Within DFT-r2SCAN, ZrTaC2 in P4/mmm is found to have a L* of 59, a CIELAB a* of 2, a CIELAB b* (+ yellow, − blue) of -9 and a C* value in CIELAB color space of 10.
Y2HfAl9 in P4/mmm was studied in DFT-r2SCAN, where its L* equals 80, its CIELAB a* equals -2, its CIELAB b* (+ yellow, − blue) equals -1 and its C* value in CIELAB color space equals 2.
Within DFT-r2SCAN, CaLaPt8Ga2 in P6/mmm is found to have a L* of 81, a CIELAB a* of 3, a CIELAB b* (+ yellow, − blue) of 1 and a C* value in CIELAB color space of 3.
Ta4CuSi in I422 was studied in DFT-r2SCAN, where its L* equals 76, its CIELAB a* equals 1, its CIELAB b* (+ yellow, − blue) equals -2 and its C* value in CIELAB color space equals 2.
La12Ni6Ge in Im-3 was studied in DFT-r2SCAN, where its L* equals 79, its CIELAB a* equals 0.00, its CIELAB b* (+ yellow, − blue) equals 3 and its C* value in CIELAB color space equals 3.
Within DFT-r2SCAN, CaMg2Ag2 in I4/mmm is found to have a L* of 94, a CIELAB a* of -1, a CIELAB b* (+ yellow, − blue) of 7 and a C* value in CIELAB color space of 8.
Zr2VRu5B2 in P4/mbm was studied in DFT-r2SCAN, where its L* equals 80, its CIELAB a* equals 1, its CIELAB b* (+ yellow, − blue) equals -1 and its C* value in CIELAB color space equals 2.
SrPd2Ge2 in I4/mmm was studied in DFT-r2SCAN, where its L* equals 75, its CIELAB a* equals 5, its CIELAB b* (+ yellow, − blue) equals 17 and its C* value in CIELAB color space equals 18.
Within r2SCAN+rVV10, SrCoZnP in P4/nmm is found to have a L* of 78, a CIELAB a* of 5, a CIELAB b* (+ yellow, − blue) of 4 and a C* value in CIELAB color space of 7.
Within r2SCAN+rVV10, GeAs3 in R-3m is found to have a L* of 74, a CIELAB a* of -2, a CIELAB b* (+ yellow, − blue) of -4 and a C* value in CIELAB color space of 4.
Within DFT-r2SCAN, Sc4PS3 in I4/mmm is found to have a L* of 52, a CIELAB a* of 37, a CIELAB b* (+ yellow, − blue) of 9 and a C* value in CIELAB color space of 38.
Ni5AgGa4 in P4/mmm was studied in DFT-r2SCAN, where its L* equals 75, its CIELAB a* equals 4, its CIELAB b* (+ yellow, − blue) equals 6 and its C* value in CIELAB color space equals 8.